Formula, System, Theory, Remark, Anion vertical detachment energy [eV]
gaseous MoCpMe(CO), name: carbonyl(cyclopentadienyl)(methyl)molybdenum, PBE0-D3(BJ)//ωB97X-D3(BJ), not checked against measurements, 1.48
gaseous W(CO)2(NO), name: dicarbonyl(nitrosyl)tungsten, CCSD(T)//ωB97X-D3(BJ), not checked against measurements; a ground state's spin is unsure; spin-contaminated, 2.36
gaseous VCl3I, name: trichloroiodovanadium, B2GP-PLYP-D3(BJ)//ωB97X-D3(BJ), "not checked against measurements; spin-contaminated; probably a little low, as the bonds to iodine come out too short", 4.01
gaseous SiBr(NMe2)3, name: bromotris(dimethylamino)silane, PBE0-D3(BJ)//ωB97X-D3(BJ), not checked against measurements; the ion is at best metastable, 1.78
gaseous ClCN, name: cyanogen chloride, r2SCAN-D4//ωB97X-D3(BJ), not checked against measurements, 3.91
gaseous RhBr3, name: rhodium tribromide, ωB97M-V//ωB97X-D3(BJ), "not checked against measurements; a ground state's spin is unsure; not a one-electron transition, so may not be a spectrum's first strong band", 4.82
gaseous GeMe2I2, name: diiododimethylgermane, CCSD(T)//ωB97X-D3(BJ), "not checked against measurements; probably a little low, as the bonds to iodine come out too short", 2.42
gaseous Fe(CO)3(PH3), name: tricarbonyl(phosphine)iron, B2GP-PLYP-D3(BJ)//ωB97X-D3(BJ), not checked against measurements; the double hybrid and the other functionals disagree; spin-contaminated, 3.54